1. beta-MoSi2, (0001) surface plane, 6.6 Å thick film: r2SCAN work function Φ 4.12 eV; vs experiment: MoSi2 (I4/mmm): work function 4.73 eV
2. TiPBr [P3m1, #156], atomically thin sheet, 1L nanosheet: LDA theoretical electronic band gap 1.28 eV
3. CdZn5Te6 [P1, #1], V_Te^{×} (site 3 of 6), relative to the pure elements, supercell of 24 atoms: PET-MAD-S 1.6+D3(BJ) (machine-learned potential) ΔEf 3.70 eV
4. TlGaSeTe [P4/mbm, #127], (1 0 0) surface plane, 12.7 Å thick film: HSE06@PBE CBM depth below vacuum 4.72 eV